Formula	Space group	Theory	Result
Y₂Pt₃Al	P6₃/mmc, hexagonal	DFT-r2SCAN	unscreened plasma energy of free electrons 3.56 eV; least unscreened plasma energy over polarisations 2.81 eV; lowest plasmon 14.04 eV; plasmonic quality −ε1/ε2 at 633 nm 0.16; sunlight absorbed by an opaque piece 42 %; daylight through a 10 nm film 26 %
barium tartrate	P2₁/c, monoclinic	r2SCAN+rVV10 shifted to the HSE06 gap	refractive index at 589 nm (at 25° from a) 1.65; refractive index at 589 nm (along b) 1.68; refractive index at 589 nm (at 23° from c) 1.72
Fr₂PuSe₃	C2/m, monoclinic	r2SCAN+rVV10	formation energy -1.50 eV per atom
Ce₂O₂S	P3̄m1, trigonal	DFT-r2SCAN	magnetisation 0.25 T
ScMgCu₁₀	Pmmm, orthorhombic	DFT-r2SCAN	mean Bader charge (Sc) 1.66 e; mean Bader charge (Mg) 1.59 e; mean Bader charge (Cu) -0.33 e
Cs₂GaH₃P₄O₁₄	P2₁/c, monoclinic	DFT-r2SCAN	mean Bader basin volume (Cs) 37.4 Å³; mean Bader basin volume (Ga) 6.7 Å³; mean Bader basin volume (H) 1.2 Å³; mean Bader basin volume (P) 2.8 Å³; mean Bader basin volume (O) 16.8 Å³
Sr₂VN₃	C2/c, monoclinic	r2SCAN with spin–orbit coupling	valence spin splitting 0.00 meV; valence spin splitting coefficient α 0.00 eV Å; conduction spin splitting 0.00 meV; conduction spin splitting coefficient α 0.00 eV Å
Y₃Al₃Ge₂	Cmcm, orthorhombic	DFT-r2SCAN	resistivity times mean free path along worst axis 28.8 ×10⁻¹⁶ Ω m²
Sc₅MgRu₄	P4/mmm, tetragonal	DFT-r2SCAN	states at the Fermi level per eV per atom of its element (Sc 3d) 0.46; states at the Fermi level per eV per atom of its element (Ru 4d) 0.34
Li2AgBr2Cl	Cmc21	r2SCAN with spin–orbit coupling	valence spin splitting 2 meV; conduction spin splitting 0.00 meV
ScVCu₄Al₂	I4₁/amd, tetragonal	DFT-r2SCAN	nearest neighbours (V–Cu) 2.57 Å; nearest neighbours (Cu–Al) 2.59 Å; nearest neighbours (Sc–Cu) 2.66 Å
La₃CuO₂Se₃	Pnma, orthorhombic	DFT-r2SCAN	electron mass (along b) 0.50 m_e; electron mass (along a) 5.8 m_e; electron mass (along c) 7.7 m_e